DFT results

We ran HSE03 on the (100) surface of Mg3Zn2 in Immm (8.8 Å film) (remark: doubtful: it includes the strain energy of another functional's geometry) and found that its γ_surf is 0.8 J m-2.
When tetragonal VHfTaO6 in P42nm is calculated with DFT-r2SCAN, the net magnetic moment μ is 0.2 Bohr magnetons per atom.
When a (10-11)-oriented film of Pt2B (ca. 10 Å thick) is calculated with DFT-PBEsol, the cell length a is 2.898 angstrom, the b is 21.29 angstrom, the mean NN distance is 2.102 angstrom and the vertical distance between the top and bottom atoms is 8.596 angstrom.
When Br substituting for Te in Pb3S2Te in P-1 (1 in 4) is calculated with DFT-PBEsol, the substitution energy is -0.5 eV.
We ran DFT-HSE06 on the (100) surface plane of tetragonal Rh2PtIn in I4/mmm (film 4.0 angstroms in thickness) (remark: doubtful: it includes the strain energy of another functional's geometry) and found that its γ_surf is 1.8 J m-2.
When Ge_P⁰ in tetragonal Ca2Co4Ge3P in P4mm (40-atom cell, chemical potentials of the pure elements) is calculated with DFT-r2SCAN, the E_form is 1.3 eV.
When Bi_Sb (5-fold site) in tetragonal Sr2MgPd4Sb3 in P-4m2 (with 6.67% bismuth) is calculated with r²SCAN+SOC, the electronic density of states near the Fermi level (within about 0.4 eV) is 0.411 states/eV per atom.
We ran DFT-PBEsol on FeCo2Pt3Ni2 in P4mm and found that its calculated Eg is 0.0 eV.
When a freestanding sheet of orthorhombic ordered GeS0.5Se0.5 in Pmc21 (2 ML) is calculated with DFT (LDA) (remark: doubtful), the electron affinity (EA) is 3.6 eV.
When the (010) surface of SnGeTe2 in Cm (4.3 Å film) is calculated with DFT-HSE06 (remark: doubtful: it includes the strain energy of another functional's geometry), the γ_surf is 0.1 J m-2.
When the (010) surface plane of orthorhombic AgInTe2 in Pna21 (film 9.1 angstroms in thickness) is calculated with DFT-PBEsol, the γ_surf is 0.3 J m-2.
When Ba_Sr in orthorhombic SrPd4Si in Pmma (sublattice concentration 1/4) is calculated with MACE-MPA-0 (machine-learned potential), the substitution energy is 0.4 eV.
We ran r²SCAN+rVV10 on substitutional K on the Rb site in BRbS$_3$ in No. 14 (on 1 of 8 sublattice sites) (remark: doubtful: it includes the strain energy of another functional's geometry) and found that its substitution energy is 0.2 eV.
When the (100) surface plane of orthorhombic Gd2Te3 in Pnma (film 11.9 angstroms in thickness) is calculated with DFT-HSE06, the calculated Eg is 1.0 eV.
When tetragonal Pd5Au2Cu in I4/mmm is calculated with SOGGA, the electronic density of states near the Fermi level (within about 0.4 eV) is 1.142 states/eV per atom.
We ran MS0 on Cu_Zn (site 1 of 3) in monoclinic MgZnSSe in Cm (sublattice concentration 1/9) (remark: doubtful: it includes the strain energy of another functional's geometry) and found that its substitution energy is 1.7 eV.
We ran DFT-PBEsol on orthorhombic Sc3BiTe2 in Immm and found that its bulk modulus B is 68 GPa.
We ran r²SCAN+D3(BJ) on the (0001) surface plane of trigonal Pt2AuAg3 in P-3m1 (film 7.1 angstroms in thickness) and found that its electronic density of states near the Fermi level (within about 0.2 eV) is 0.398 states/eV per atom.
When monoclinic CsKAcBiTe4 in P2/m is calculated with DFT-r2SCAN, the reciprocal of the direction-averaged inverse hole effective mass is 0.565 m_e, the modulus of rigidity (Hill average) is 13.44 GPa, the VRH-averaged elastic modulus E is 34.27 GPa, the ΔE_mix vs. P2/m K2AcBiTe4 and P2/m Cs2AcBiTe4 is 25.98 meV atom⁻¹, the ν_VRH is 0.275 and the polycrystalline longitudinal elastic wave velocity vl is 2.824 km s⁻¹.
When V_Ge⁰ in monoclinic SnZrGe2O7 in C2 (calculated in a cell of 33 atoms) is calculated with DFT-HSE06, the mean outward displacement of first-shell atoms from the defect site is 0.431 angstrom and the maximum change in position of a host atom is 1.523 angstrom.
We ran DFT-HSE06 on the (100) surface plane of tetragonal CaMgCu in P4/nmm (film 16.9 angstroms in thickness) and found that its work function is 3.0 eV.
When the (100) surface plane of orthorhombic Zr2PtSi2Ge in Pmn21 (film 4.0 angstroms in thickness) is calculated with DFT-r2SCAN, the electronic density of states near the Fermi level (within about 0.2 eV) is 0.623 states/eV per atom.
When I substituting for Te (5-fold site) in La4Te7 in Cmm2 (1 in 21) is calculated with DFT-HSE06, the electronic density of states near the Fermi level (within about 0.4 eV) is 0.143 states/eV per atom.
We ran SevenNet-0+D3(BJ) (machine-learned potential) on Cl_F (next to 1 Au) in monoclinic CuAuF5 in C2/c (sublattice concentration 1/20) and found that its substitution energy is 0.8 eV.
We ran DFT-PBEsol on the (11-20) surface of CaZnAsH in R-3m (4.1 Å film) and found that its electron affinity (EA) is 2.8 eV.
We ran DFT-r2SCAN on the (110) surface plane of tetragonal ZnAl3 in P4/mmm (film 6.0 angstroms in thickness) and found that its γ_surf is 1.1 J m-2.
We ran DFT-PBEsol on tetragonal TiPd3Zn2 in P4/mmm and found that its calculated Eg is 0.0 eV.
We ran DFT-PBEsol on Sb_Sn (4-fold site) in cubic Ru3Sn7 in Im-3m (sublattice concentration 1/28) and found that its substitution energy is -0.2 eV.
We ran DFT-HSE06 on a neutral Zn-on-Ag antisite (14-fold site) in ScAg8Zn4 in C2/m (26-atom cell) and found that its electronic density of states near the Fermi level (within about 0.4 eV) is 0.356 states/eV per atom.
When orthorhombic La2YLuO4Te2 in Amm2 is calculated with SevenNet-l3i5 (machine-learned potential), the modulus of rigidity (Hill average) is 16.46 GPa, the VRH-averaged elastic modulus E is 45.44 GPa, the highest Gamma-point phonon wavenumber of the calculated cell is 542.0 1/cm, the ΔE_mix vs. I4mm LaYO2Te and I4mm LaLuO2Te is -0.240 meV atom⁻¹, the ν_VRH is 0.380 and the polycrystalline longitudinal elastic wave velocity vl is 3.520 km s⁻¹.
When triclinic In4Ga2PAs5 in P1 is calculated with DFT-HSE06, the calculated widest band gap in the vicinity of the Fermi level is 0.678 eV and the calculated energy separation between the highest filled and lowest empty states is 0.678 eV.
We ran DFT-HSE06 on Sn_Bi in orthorhombic IrBiS in Pca21 (sublattice concentration 1/8) and found that its calculated widest band gap in the vicinity of the Fermi level is 1.017 eV and its calculated energy separation between the highest filled and lowest empty states is 0.000 eV.